DFT results

compound & space group & system & method & energy of substitution [eV] \\
\hline
PtPdCuSn & I-4m2 & Ag substituting for Pt, 1 in 8 & hybrid DFT (HSE06) & 1.4 \\